First-principles data

We ran TPSS on Cd4SeTe3 [R3m] (remark: doubtful: it includes the strain energy of another functional's geometry) and found that its ΔE relative to Cm is 0.08 meV per atom. When tetragonal lithium silver fluoride LiAgF2 [I-42d] is calculated with DFT (PBE) (remark: doubtful: it includes the strain energy of another functional's geometry), the ΔE relative to Cm is -4.15 meV per atom. We ran PW91 on cubic CoCu intermetallic [Pm-3m] (remark: doubtful: it includes the strain energy of another functional's geometry) and found that its ΔE relative to Cm is 138.8 meV per atom. We ran DFT-LDA on orthorhombic vanadium niobium oxide VNbO4 [Cmmm] (remark: doubtful: it includes the strain energy of another functional's geometry) and found that its ΔE relative to Cm is -40.90 meV per atom. When hexagonal SiC [P6_3/mmc] is calculated with GFN1-xTB (tight binding), the ΔE relative to Cm is 638.9 meV per atom. We ran LDA+U on LiNbO3-type ZnSnO3 [R3c] (remark: doubtful: it includes the strain energy of another functional's geometry) and found that its ΔE relative to Cm is -172.9 meV per atom. We ran PBE+D3 on In2PAs [P-4m2] and found that its ΔE relative to Cm is 1.56 meV per atom. When hexagonal SiSn [P6_3mc] is calculated with revPBE, the ΔE relative to Cm is -201.8 meV per atom. When tetragonal BAlN2 [P-4m2] is calculated with MACE-MPA-0 (machine-learned potential), the ΔE relative to Cm is -12.80 meV per atom. When CuZr [Pm-3m] is calculated with DFT (PBE) (remark: doubtful: it includes the strain energy of another functional's geometry), the ΔE relative to Cm is 22.95 meV per atom. We ran PET-MAD-S 1.6 (machine-learned potential) on CuAu-ordered InGaSb2 [P-4m2] and found that its ΔE relative to Cm is -228.4 meV per atom. When zinc-blende SiGe is calculated with DFT (PBEsol), the ΔE relative to Cm is 11.04 meV per atom.